DFT results

formula, space group, case, functional, G [GPa], elastic modulus [GPa], observed
Cs3AuGe4, Pmmn, -, r2SCAN+rVV10, 10, 26, -
Ta4WGe3, I4/mcm, -, DFT-r2SCAN, 109, 281, -
LuRh3Tl2, P-3m1, -, DFT-r2SCAN, 44.6, 122, -
cryolite-type Na3ScCl6, -, -, DFT-r2SCAN, 12.5, 32, -
Th4C3, Pm-3m, -, DFT-r2SCAN, 64, 163, -
K2NiF4-type Ca2SiO4, I4/mmm, -, DFT-r2SCAN, 111.9, 276, Ca2SiO4 (phase not stated): Young's modulus = 140 GPa
RuIrVO6, P42nm, -, DFT-r2SCAN, 110, 292, -
BaIn2O4, Fd-3m, -, r2SCAN+rVV10, 23, 64, -
Yb3AgIn2, P-3m1, -, DFT-r2SCAN, 22.4, 58, -
EuHfN2, R-3m, -, DFT-r2SCAN, 133, 321, -
NbGeSb, P4/nmm, -, DFT-r2SCAN, 91.6, 223, -
Rh3Tl4Bi2, I4/mcm, -, DFT-r2SCAN, 32, 86, -
MgCu2-type HfMo2, -, -, DFT-r2SCAN, 71, 191, -
Hf2Be3Ga, R-3m, spin-restricted, DFT-r2SCAN, 91, 220, -
Li2In3, P4/m, -, DFT-r2SCAN, 18, 48, -
CaCu3Si4O12, Im-3, -, DFT-r2SCAN, 186, 456, -